According to r2SCAN, Rb3ZnSn4 [Pmmn] has a mean Bader basin volume (Rb) of 32.9 Å³, a mean Bader basin volume (Zn) of 24.6 Å³ and a mean Bader basin volume (Sn) of 46.8 Å³.